PtAl2 (space group Fm-3m), Au on Al's site, rich limits set by the pure elements or spontaneous vacancies, ignoring other compounds
functional: r²SCAN
remark: not checked against measurements
solution energy (Pt-rich, Au from bulk Au): 0.00 eV
solution energy (Al-rich, Au from bulk Au): 1.45 eV

Ga vacancy with added H near the interface of pseudomorphic Al0.25Ga0.75N on GaN(0001), 4.2 Å into the Al0.25Ga0.75N from interface 1, the Ga face, (0001), of GaN against Al0.25Ga0.75N
functional: HSE
remark: one site in one model; a broken-symmetry spin state; not checked against measurements
binding energy (positive if bound) relative to a free H atom (charge +1 before and after): 4.79 eV

the aqueous cleavage of the B-O bond of B(OH)F-OSi(OH)3 (a cluster model of borosilicate glass) by H3PO4 with H3O⁺, 3 further explicit waters, etchant at 1 mol/L, its parts already together, associative path
functional: B3LYP-D4/C-PCM
remark: this method missed its lab check
Gibbs energy rise at 25 °C (between the two points that set ωB97M-V's barrier): 35.4 kJ/mol

Co (space group #194), interstitial P (P_{i}) diffusion, ferromagnetic, along the fast axis in the (001) plane, 1 bar P2 gas, hypothetical dilute solution without compound formation
functional: r2SCAN + harmonic transition-state theory on rescaled RPBE geometries and vibrations
remark: not checked against measurements; this functional tends to overestimate metals' moments
log10 of the permeability in atoms/(m s) (100 °C): -3.1
log10 of the permeability in atoms/(m s) (400 °C): 6.4
log10 of the permeability in atoms/(m s) (800 °C): 10.9

pristine TiN (100) facet, C atom (bonded to 3 H and N; one of 8 alike) of intact adsorbed Hf(NMe2)4, adsorbed at a surface density of 0.86 × 10¹⁴ per cm²
functional: r2SCAN ΔSCF on r2SCAN+rVV10 geometries
remark: not checked against measurements; the hole is probably overscreened in this small cell
core-level C 1s binding-energy shift (relative to C bonded to 3 H and N in gaseous Hf(NMe2)4, a mean over 8 such atoms, after adding the adsorbate-free surface's work function): -1.54 eV
final-state (screening) part of the C 1s shift (relative to C bonded to 3 H and N in gaseous Hf(NMe2)4, a mean over 8 such atoms, after adding the adsorbate-free surface's work function): -1.95 eV

wurtzite GaN (space group #186), point defect Rh_{i}, charge +3, atom: Rh with 6 N at 2.15 to 2.21 Å and 6 Ga at 2.32 to 2.76 Å, part of the defect
functional: HSE06 ΔSCF on r2SCAN geometries
remark: such values missed their lab check, which had only other elements
core-level Rh 3d binding-energy shift (relative to interstitial Rh at charge -1): 5.99 eV

Sn_Ga with added F near the a-HfO2/a-InGaZnO4 interface, 1.1 Å from interface 1 on the amorphous InGaZnO4 side
functional: HSE
remark: one site in one model; a lower state of another sort isn't counted; the passivant doesn't stay bonded at the defect; includes a wider rearrangement of the stack; not checked against measurements
binding energy (positive if bound) relative to a free F atom (Fermi level at the VBM of amorphous InGaZnO4): 4.32 eV
binding energy (positive if bound) relative to a free F atom (Fermi level at mid-gap of amorphous InGaZnO4): 3.01 eV

slab model of the monoclinic Hf0.5Zr0.5O2 (011) surface (P21/c, free-standing, 8 cation layers), hafnium and zirconium occupying alternate planes, 3 HF added to each face of the 38 Å² cell
functional: r2SCAN+rVV10
remark: not checked against measurements; sensitive to the arrangement of H
mean cation Bader charge in cation layer 7 (counted from the face with the higher vacuum level): 2.67 e
mean cation Bader charge in cation layer 8 (counted from the face with the higher vacuum level): 2.72 e

In2O3 (amorphous), O atom (bonded to 4 In; 2.46 Å from the defect) at interstitial H (charge -1; as H on metal; nearest metals In at 1.9 Å, In at 2.0 Å, In at 2.9 Å, In at 3.3 Å and In at 3.4 Å)
functional: r²SCAN
remark: not checked against measurements; a learned potential made the glass; the structure isn't a minimum in HSE06; usually not the lowest form at this charge; without the cell's charged background, about 0.2 eV higher per unit of positive charge; with the core hole its sign may differ
initial-state O 1s binding-energy shift (relative to its element's mean in the defect-free film): 0.08 eV
initial-state O 1s binding-energy shift (relative to the same atom without the defect): -0.41 eV

polar Pca2₁ HfO2 containing Ca on 6.25% of cation sites together with compensating O-site vacancies on 3.12% of O sites, (111) epitaxial film, biaxial strain of -2%, alloy modelled by one Hf30Ca2O62 SQS, spatially uniform switching via a tetragonal structure
functional: HSE06 on r2SCAN+rVV10 geometries
remark: the tetragonal structure is distorted
computed band gap (at the transition state): 5.1 eV

outward migration of boron at Cu(110), B areal density 1.8 nm⁻², from the energetically preferred site 2.15–4.3 Å below the surface to that in the top 2.15 Å
functional: BEEF-vdW + harmonic transition-state theory on rescaled rev-vdW-DF2 geometries and vibrations
remark: not checked against measurements
log10 of the rate constant in s⁻¹ (200 °C): 8.8
log10 of the rate constant in s⁻¹ (300 °C): 9.6
log10 of the rate constant in s⁻¹ (400 °C): 10.2

β-Si3N4 (0001) with surface densities of 6.0 nm⁻² for NH2 and 6.0 nm⁻² for NH, O atom (in C4H10O2Sb; bonded to C and Sb; one of 2 alike) of the adsorbed product of the step N-H* + Sb(OEt)3 → N-Sb(OEt)2* + EtOH, adsorbed at a surface density of 0.67 × 10¹⁴ per cm²
functional: PBEsol ΔSCF on r2SCAN+rVV10 geometries
remark: its lab check passed, but had no case like this; the product may have lower forms; less sure, as electrons probably drifted into a level that the hole pulls down
core-level O 1s binding energy (from the vacuum level of the adsorbate-free surface, calibrated to one measured line): 535.44 eV

Nb-for-Pd substitution in suspended single-layer penta-PdSe2
functional: HSE
remark: a hybrid suits the metal reservoir poorly; not checked against measurements
formation energy when neutral (from bcc Nb and fcc Pd): 0.86 eV

α-AlF3(01-12) with one added AlF3 unit, ligand transfer F* + SiI(CH3)3 → I* + SiF(CH3)3, which hands I to the added Al atom (originally bonded to 5 F), 1.92 nm² cell
functional: RPBE//r2SCAN+rVV10
remark: not checked against measurements; the product has a lower form
reaction energy (from the separated reactants to the separated products): 0.51 eV
desorption energy of the gaseous product: 0.22 eV

bare AlN(10-10), C atom (bonded to O and W; C-O 1.21 Å, C-W 1.95 Å; one of 2 alike) of intact adsorbed W(CO)6, coverage 1.08 per nm²
functional: r2SCAN on r2SCAN+rVV10 geometries
remark: at best metastable, as a reacted form is lower; a bond of the surface opens; less sure, as electrons probably drifted into a level that the hole pulls down
Bader charge of C (with the core hole, counting its charge): 0.04 e
adsorbate's gain of Bader electrons with the core hole (which overstates the charge transfer): 0.31

rock-salt TaC (space group Fm-3m), Zr on Ta's site next to a vacancy of Ta, in the lowest form on its migration path
functional: GGA-PBEsol
remark: a rival form or path lies close; not checked against measurements
relaxation volume: 0.2 Å³